DFT results

HSE06+D3(BJ) gives a neutral Mo vacancy (VMo) (site 4 of 4) in ordered MoS1.5Se0.5 in No. 160 (supercell size: 36 atoms, reference: pure elements) (remark: doubtful: it includes the strain energy of another functional's geometry) a formation energy E_f of 6.88 eV.